{"formula": "clean monoclinic HfO2(001) surface", "case": "surface Hf atom (bonded to 6 O, and to O of the adsorbate; 1.1 Å below the adsorbate-free surface's top heavy atom) beside intact adsorbed hexafluoroacetylacetone (enol), coverage 0.95 per nm²", "xc": "r2SCAN ΔSCF on r2SCAN+rVV10 geometries", "remark": "its lab check passed, but had no case like this; the surface is metastable, as it has a lower form; at best metastable, as a reacted form is lower; a bond of the surface opens; less sure for a transition metal in a compound", "hafnium 4f7/2 core-electron binding energy shift (ΔCEBE) from the same level in the substrate [eV]": 0.16, "initial-state contribution to the Hf 4f7/2 core-level shift relative to the substrate peak [eV]": 0.03, "screening component of the substrate-referenced hafnium 4f7/2 binding-energy shift [eV]": 0.13}